Q: What does ωB97M-V/SMD//B3LYP-D4 give for the second transition state in the aqueous oxidation of the Si-Si bond of SiH2(OH)-SiH2PH2 (a cluster model of phosphorus-doped silicon) by HO2⁻ (3 further explicit waters, etchant at 1 mol/L, multistep oxidation; at this point: Si-O forms, Si-Si breaks, O-O breaks and H transfer)?
A: The Si–Si(leaving group) Wiberg bond index is 0.67, the intrinsic atomic orbital partial charge on the central silicon atom is 1.03 e and the IAO charge on the leaving Si is 0.26 e.

Task: estimate the ωB97M-V/SMD//B3LYP-D4 result for the second transition state in the aqueous cleavage of the Si-Si bond of SiH2(OH)-Si(OH)3 (a cluster model of silicon) by water (3 further explicit waters, in pure water, associative path; at this point: Si-Si breaks).
Answer: Si–Si(leaving group) Wiberg bond index 0.39, intrinsic atomic orbital partial charge on the central silicon atom 1.21 e and IAO charge on the leaving Si 1.04 e

Task: estimate the ωB97M-V/SMD//B3LYP-D4 result for the second intermediate in the aqueous cleavage of the Si-Si bond of SiF-Si at a corner of a ten-atom cage cut from silicon and capped with H, as on a (111) face (a cluster model of silicon) by F⁻ (3 further explicit waters, etchant at 1 mol/L, associative path; at this point: with the bond broken and a new group on the center).
Answer: Si–Si(leaving group) Wiberg bond index 0.04, intrinsic atomic orbital partial charge on the central silicon atom 1.14 e and IAO charge on the leaving Si -0.27 e

Task: estimate the ωB97M-V/SMD//B3LYP-D4 result for the second transition state in the aqueous cleavage of the Si-Si bond of SiH3-SiH3 (a cluster model of silicon) by water (helped by ethylenediamine) (3 further explicit waters, etchant at 1 mol/L, associative path; at this point: Si-Si breaks).
Answer: Si–Si(leaving group) Wiberg bond index 0.60, intrinsic atomic orbital partial charge on the central silicon atom 0.77 e and IAO charge on the leaving Si -0.02 e

Task: estimate the ωB97M-V/SMD//B3LYP-D4 result for the first intermediate in the aqueous cleavage of the Si-Si bond of SiHF2-SiH3 (a cluster model of silicon) by F⁻ (3 further explicit waters, etchant at 1 mol/L, associative path; at this point: adduct).
Answer: Si–Si(leaving group) Wiberg bond index 0.92, intrinsic atomic orbital partial charge on the central silicon atom 1.36 e and IAO charge on the leaving Si 0.28 e

Q: What does ωB97M-V/SMD//B3LYP-D4 give for the intermediate in the aqueous cleavage of the Si-Si bond of Si(SiH3)3-SiH3 (a cluster model of silicon) by F⁻ (3 further explicit waters, etchant at 1 mol/L, direct path with no adduct; at this point: with the bond broken and a new group on the center)?
A: The Si–Si(leaving group) Wiberg bond index is 0.06, the intrinsic atomic orbital partial charge on the central silicon atom is 0.47 e, the IAO charge on the leaving Si is -0.22 e and the Wiberg index of the Si–F bond just formed is 0.51.